Calculated properties

DFT (PBEsol) run on potassium scandium selenide KScSe2 (P3m1, No. 156) (remark: doubtful) finished: hole mass (harmonic mean over directions) = 0.431 m_e